According to r2SCAN, a neutral Co vacancy defect in monoclinic Mn<sub>6</sub>Co<sub>5</sub>Ga [Cm] has a change in total cell magnetization due to one vacancy of 1.41 μ_B.

According to r2SCAN, a neutral Mg vacancy defect in orthorhombic MgSiN<sub>2</sub> [Pna2<sub>1</sub>] has a change in total cell magnetization due to one vacancy of 2 μ_B.

At the r2SCAN level, a neutral O vacancy in NaScGe2O6 [C2/c] shows a change in total cell magnetization due to one vacancy of 0.00 μ_B.

According to r2SCAN, a neutral Mg vacancy defect in orthorhombic Mg<sub>2</sub>PN<sub>3</sub> [Cmc2<sub>1</sub>] has a change in total cell magnetization due to one vacancy of 1.79 μ_B.

According to r2SCAN, a neutral Sc vacancy defect in orthorhombic Sc<sub>2</sub>TiO<sub>5</sub> [Cmc2<sub>1</sub>] has a change in total cell magnetization due to one vacancy of 1 μ_B.

According to r2SCAN, a neutral O vacancy defect in monoclinic Cu<sub>2</sub>MoO<sub>5</sub> [C2/m] has a change in total cell magnetization due to one vacancy of 0.00 μ_B.

According to r2SCAN, a neutral Al vacancy in MgPtAl2 [Cmcm] has a change in total cell magnetization due to one vacancy of 0.00 μ_B.

According to r2SCAN, a neutral Al vacancy defect in orthorhombic PtCu<sub>5</sub>Al<sub>2</sub> [Pbam] has a change in total cell magnetization due to one vacancy of 0.00 μ_B.

At the r2SCAN+rVV10 level, a neutral Se vacancy defect in monoclinic Na<sub>6</sub>Si<sub>2</sub>Se<sub>7</sub> [C2/c] shows a change in total cell magnetization due to one vacancy of 0.00 μ_B.

According to r2SCAN, a neutral Be vacancy defect in chalcopyrite BeSnP<sub>2</sub> has a change in total cell magnetization due to one vacancy of 0.00 μ_B.

At the PBE0 level, a neutral Ge vacancy defect in tetragonal Ca<sub>2</sub>Ge<sub>7</sub>O<sub>16</sub> [P-4b2] shows a change in total cell magnetization due to one vacancy of 0.00 μ_B.

According to r2SCAN, a neutral Ca vacancy in Ca2Pt3Sn5 [Pnma] has a change in total cell magnetization due to one vacancy of 0.00 μ_B.

At the r2SCAN level, a neutral Zn vacancy defect in orthorhombic Y<sub>2</sub>PdZn [Amm2] shows a change in total cell magnetization due to one vacancy of 0.00 μ_B.

At the r2SCAN level, a neutral O vacancy defect in tetragonal Ba<sub>3</sub>GeO<sub>5</sub> [I4/mcm] shows a change in total cell magnetization due to one vacancy of 0.00 μ_B.

According to r2SCAN, a neutral O vacancy defect in orthorhombic GaRuO<sub>4</sub> [Cmmm] has a change in total cell magnetization due to one vacancy of 0.23 μ_B.

At the r2SCAN+rVV10 level, a neutral Te vacancy in Rb2TeCl4 [I4/mmm] (remark: unsure) shows a change in total cell magnetization due to one vacancy of 0.00 μ_B.

At the r2SCAN level, a neutral Ni vacancy in Ni3In7 [Im-3m] shows a change in total cell magnetization due to one vacancy of 0.00 μ_B.

At the r2SCAN level, a neutral O vacancy defect in monoclinic BiInO<sub>4</sub> [P2<sub>1</sub>/c] shows a change in total cell magnetization due to one vacancy of 0.00 μ_B.

At the r2SCAN+U level, a neutral O vacancy defect in cubic Gd<sub>2</sub>Ru<sub>2</sub>O<sub>7</sub> [Fd-3m] shows a change in total cell magnetization due to one vacancy of 0.00 μ_B.

At the HSE06 level, a neutral Se vacancy defect in monoclinic Mg<sub>4</sub>ZnSe<sub>5</sub> [P2<sub>1</sub>] shows a change in total cell magnetization due to one vacancy of 0.00 μ_B.

At the r2SCAN level, a neutral N vacancy defect in trigonal Th<sub>2</sub>AsON [P3m1] shows a change in total cell magnetization due to one vacancy of 0.00 μ_B.

At the r2SCAN+U level, a neutral Cr vacancy defect in tetragonal FeCrTeO<sub>6</sub> [P-42<sub>1</sub>m] shows a change in total cell magnetization due to one vacancy of 0.00 μ_B.

According to r2SCAN, a neutral Zn vacancy defect in tetragonal AgZn<sub>2</sub>GaS<sub>4</sub> [I-42m] has a change in total cell magnetization due to one vacancy of 1.68 μ_B.

At the r2SCAN level, a neutral Pt vacancy defect in rhombohedral Li<sub>2</sub>Pt<sub>3</sub>Si [R-3m] shows a change in total cell magnetization due to one vacancy of 0.00 μ_B.

According to HSE06, a neutral Se vacancy defect in monoclinic Ag<sub>2</sub>HgSiSeS<sub>3</sub> [Cm] has a change in total cell magnetization due to one vacancy of 0.00 μ_B.

According to r2SCAN+rVV10, a neutral Ag vacancy defect in rhombohedral AgSbTe<sub>2</sub> [R-3m] has a change in total cell magnetization due to one vacancy of 0.00 μ_B.

According to r2SCAN, a neutral N vacancy defect in orthorhombic Ti<sub>3</sub>ZnN [Cmcm] has a change in total cell magnetization due to one vacancy of 0.00 μ_B.

According to r2SCAN+rVV10, a neutral Cd vacancy defect in rhombohedral Cd<sub>3</sub>In<sub>2</sub>Se<sub>6</sub> [R3] has a change in total cell magnetization due to one vacancy of 0.00 μ_B.

At the r2SCAN level, a neutral Ga vacancy defect in monoclinic Ho<sub>2</sub>IrGa<sub>3</sub> [Cm] (remark: 4f moments left out) shows a change in total cell magnetization due to one vacancy of 0.00 μ_B.

At the r2SCAN level, a neutral N vacancy in Hf2GaN [P63/mmc] shows a change in total cell magnetization due to one vacancy of 0.00 μ_B.

At the r2SCAN+rVV10 level, a neutral Ga vacancy defect in rhombohedral LaGaTe<sub>2</sub> [R-3m] shows a change in total cell magnetization due to one vacancy of 0.00 μ_B.

According to r2SCAN, a neutral Ga vacancy defect in orthorhombic GaAl<sub>4</sub>Sb<sub>5</sub> [Imm2] has a change in total cell magnetization due to one vacancy of 1.69 μ_B.